DFT results

WF6 adsorbate on a clean TaC(100) substrate, non-dissociative adsorption, θ = 0.78 nm⁻² by r2SCAN+rVV10 -> d_min(F_ads-Ta_surf) 2.11 Å, d_min(W_ads-C_surf) 2.06 Å, maximum change in W–F bond length upon adsorption 0.267 Å